First-principles data

PBEsol gives a neutral vacant La site (VLa) (5-fold site) in La5Sb3 (space group P63/mcm) (periodic cell with 32 atoms) an average outward displacement of the defect's nearest neighbors of 0.103 Å and a largest atomic shift in the host crystal of 0.151 Å.

PBEsol gives a neutral vacant Ti site (VTi) in FeB-type titanium monosilicide (periodic cell with 32 atoms) an average outward displacement of the defect's nearest neighbors of -0.096 Å and a largest atomic shift in the host crystal of 0.135 Å.

Experimentally, GeO2 (P3121) has a band gap of 6.6 eV (hexagonal, quartz type). HSE06@PBE predicts that alpha-quartz germania (space group P3121) has a calculated maximum bandgap in the neighbourhood of the Fermi energy of 5.296 eV and a calculated occupied-unoccupied gap of 5.296 eV.

r2SCAN predicts that Na2CuAgCo4O8 (space group P-1) has an E_f of -1.23 eV atom⁻¹.

PBE gives the (110) surface of Fe3C2 (space group I4/mmm) (8.0 Å film) a DOS within ~0.2 eV of E_F of 0.697 states/eV per atom, an electron spin polarization in an energy window around E_F of -48.51 % and a highest spin magnetic moment among all atomic sites of 2.026 μB.

PBEsol predicts that a (11-20)-oriented K2CdZnBi2 surface (space group P-6m2) (4.8 Å thick film) has a nearest-neighbor distance averaged over all atoms of 2.876 Å, a slab thickness between the outermost nuclei of 3.230 Å and a shortest interatomic distance d_min of 2.576 Å.

PBEsol gives a (001)-oriented GdFeO3-type YTiO3 surface (5.2 Å thick film) (remark: doubtful: it includes the strain energy of another functional's geometry) a surface formation energy of 1.36 J/m².

HSE06 gives a (0001)-oriented surface of B6P (boron subphosphide) (space group R-3m) (7.9 Å thick film) a calculated min. direct gap of 2.286 eV.

rVV10 gives a (10-10)-oriented wurtzite aluminum nitride surface (8.1 Å thick film) (remark: doubtful: it includes the strain energy of another functional's geometry) a surface formation energy of 2.41 J/m².

PBE gives a (100)-oriented LaGeSn surface (space group I-4m2) (8.7 Å thick film) a DOS within ~0.2 eV of E_F of 0.412 states/eV per atom.

rev-vdW-DF2 gives the (11-20) surface of TaWN2 (space group P-6m2) (4.3 Å film) a workfunction of 4.30 eV.

PBEsol gives a (10-11)-oriented hexagonal-diamond germanium surface (space group P63/mmc) (H-capped slab of thickness 10.7 Å) a z_max − z_min of the non-H nuclei in the slab of 10.51 Å and a smallest separation between two non-hydrogen atoms of 2.435 Å.

optB88-vdW predicts that a Zr dopant on a Ta site (ZrTa) (site 1 of 2) in LaYTa2O8 (space group P2) (1 of 4 replaced) (remark: doubtful) has a cell spin magnetic moment of 0.000 μB and a highest spin magnetic moment among all atomic sites of 0.000 μB.

PBEsol gives SnGe2N4 (space group Pm) an E_f of 0.04 eV atom⁻¹.

SCAN predicts that a Zn dopant on a Mn site (ZnMn) in RbMnSb (space group P4/nmm) (at a (001) biaxial strain of -1.5% (ordered structure's axes), site fraction 1/8) has a cell spin magnetic moment of 5 μB and a highest spin magnetic moment among all atomic sites of 4.139 μB.

PBE+D3(BJ) gives a two-dimensional (2D) nanosheet of MoReS4 (space group Pm) (N = 2 layers) a cleavage energy E_cl of 0.59 J/m².

PET-MAD-S 1.6 (machine-learned potential) predicts that WSiC2 (space group P63mc) has an E_f of 0.23 eV atom⁻¹.

PET-MAD-S 1.6 (machine-learned potential) gives a neutral vacant Al site (VAl) in In2GaAlSb4 (space group R3m) (relative to the pure elements, supercell of 32 atoms) an E_f of 2.55 eV.

PBEsol gives a (001)-oriented Ta2Nb2Mo2C3 surface (space group C2/m) (20.9 Å thick film) a calculated E_g of 0.00 eV.

vdW-DF-cx predicts that a (100) thin film of VO2 (vanadium dioxide) (approximately 11 Å thick, with S on the outermost O sites) has a net magnetization of 0.32 μ_B/atom.

PBE+D3 predicts that a two-dimensional (2D) nanosheet of Sr2SbPSe6 (remark: doubtful: it includes the strain energy of another functional's geometry) has a ΔE_mix vs. isostructural 2D SrSbSe3 and 2D SrPSe3 of 10.78 meV/atom.

PBEsol gives HfTa2C3 (space group I4/mmm) (remark: without LO-TO splitting) a highest-frequency Γ mode without LO–TO splitting of 658 cm⁻¹.

PBE gives an As dopant on a Ge site (AsGe) (next to 2 Ge and 8 Mo) in Mo5Ge3 (space group I4/mcm) (16.7% As substitution) a DOS within ~0.4 eV of E_F of 0.738 states/eV per atom.

PBEsol predicts that Mg3ZnSe4 (space group P-43m) has a CBM effective mass of 0.16 mₑ.

PBEsol gives a (010)-oriented surface of InSb (indium(III) antimonide) (space group Pmmn) (8.8 Å thick film) a DOS within ~0.2 eV of E_F of 0.385 states/eV per atom.

rev-vdW-DF2 predicts that a neutral vacant Te site (VTe) (next to 3 Ta) in TaWTe4 (space group P-6m2) (periodic cell with 24 atoms) (remark: doubtful) has a DOS within ~0.4 eV of E_F of 0.386 states/eV per atom.

PBEsol+D3(BJ) predicts that a (110) film of AlSb (about 8 Å thick) has a DOS within ~0.2 eV of E_F of 0.400 states/eV per atom.

PBE predicts that a (11-20)-oriented GaAlPSb surface (space group R3m) (6.2 Å thick film) has an EA of 4.84 eV.

PET-OMAD-S+D3(BJ) (machine-learned potential) predicts that a (010)-oriented surface of HfSiO4 (hafnium orthosilicate) (space group Cmmm) (6.5 Å thick film) has a surface formation energy of 1.45 J/m².

SevenNet-0 (machine-learned potential) gives a (10-10)-oriented NaSrP surface (space group P-62m) (20.0 Å thick film) a surface formation energy of 0.53 J/m².

Measurements on TiO2 (rutile, P42/mnm) find an electron affinity of 4 eV. PW91 predicts that the (001) surface of rutile TiO2 (space group P42/mnm) (4.4 Å film) has an EA of 3.92 eV.

r2SCAN gives InCu3O2 (space group R-3m) a calculated E_g of 0.00 eV.